r2SCAN+rVV10 predicts that Cl6 La1 Mg1 Rb1 [No. 163] has an energy separation ΔE to the next valence band of 0.00 eV.
r²SCAN gives SrV2O6 [Pnma] an energy separation ΔE to the next valence band of 0.00 eV.